Computed values

Compound	Space group	Case	Theory	Remark	ΔE_sub [eV]
Ba₅Ga₅Sn	P-6m2	arsenic-for-tin substitution (AsSn), 1/4 substitution	PET-OMAD-S (machine-learned potential)	-	-0.65
Mg₂Rh₅B₂Ge	P4/mbm	gallium-for-germanium substitution (GaGe), 1/4 substitution	r2SCAN+SOC	-	-0.38
Sr2Pt3Sn	R-3m	La substituting for Sr, 1 in 8	PET-OMat-S (machine-learned potential)	-	-0.49
BaZrO3	Imma	Ta substituting for Zr, 1 in 8	HSE06	doubtful: it includes the strain energy of another functional's geometry	2.70
ditungsten trinitride	-	sulfur-for-nitrogen substitution (SN) (3-fold site) in a sheet, 1/21 substitution	r2SCAN	-	-1.83
Cu3Au-type TaIr₃	-	cadmium-for-tantalum substitution (CdTa), 1/8 substitution	r2SCAN+SOC	doubtful	3.54
Nb8Fe2PdSb4	C2	Mo substituting for Nb, 1 in 16	r2SCAN+SOC	doubtful: it includes the strain energy of another functional's geometry	0.72
Y3RhIn2Al3	P31m	Fe substituting for Al, 1 in 9	SevenNet-0 (machine-learned potential)	-	1.24
β-tellurium(I) iodide	C2/m	antimony-for-tellurium substitution (SbTe) (5-fold site), 1/12 substitution	SevenNet-l3i5+D3(BJ) (machine-learned potential)	-	-0.28
L12 NbRu₃	-	nickel-for-ruthenium substitution (NiRu), 1/24 substitution	PET-OMat-S (machine-learned potential)	-	-0.24
InSnSb	R3m	platinum-for-indium substitution (PtIn) (site 1 of 2), 1/8 substitution	r2SCAN	-	-0.22
Ta₃RuSe₈	Cm	iodine-for-selenium substitution (ISe) (site 2 of 4), 1/16 substitution	PET-MAD-S 1.6 (machine-learned potential)	doubtful: it includes the strain energy of another functional's geometry	0.44
Cs₃PtH₅	P4/mbm	rubidium-for-cesium substitution (RbCs) (14-fold site), 1/12 substitution	PET-OMat-S (machine-learned potential)	-	0.15
niobium(IV) selenide	P6₃/mmc	calcium-for-niobium substitution (CaNb) (site 2 of 2), 1/12 substitution	r2SCAN+rVV10	-	0.58
VNi	P4/nmm	silver-for-nickel substitution (Ag(Ni)), 1/16 substitution	HSE06	-	1.70
Sn₄Ge₅Si₇	P3m1	lead-for-silicon substitution (PbSi) (site 5 of 7), 1/21 substitution	r2SCAN+rVV10+SOC	-	0.39
Sr₄Pt₃P	Pmm2	lanthanum-for-strontium substitution (LaSr) (next to 4 P and 3 Pt), 1/16 substitution	HSE06	doubtful: it includes the strain energy of another functional's geometry	-0.53
TiCuAl2	R-3m	Ni substituting for Cu (next to 6 Cu and 6 Ti), 1 in 8	PBEsol	-	-0.48
V₂SiO₅	I4₁/amd	cadmium-for-vanadium substitution (Cd(V)), 1/8 substitution	HSE06	doubtful: it includes the strain energy of another functional's geometry	4.66
Mg₂AgInSe₄	I-42m	gallium-for-indium substitution (GaIn), 1/5 substitution	LDA	doubtful: it includes the strain energy of another functional's geometry	-0.14
ZrMoSi4C6	Pmm2	Nb substituting for Zr, 1 in 4	r2SCAN	-	0.55
Sr₂PdNiAs₄	Pm	copper-for-palladium substitution (CuPd), 1/4 substitution	r2SCAN	-	0.75
C15 TaCo2	Fd-3m	W substituting for Co, 1 in 16	PBEsol	-	0.67
IrTa	Pmma, no. 51	Bi substituting for Ir (site 2 of 2), 1 in 12	PBEsol	-	3.12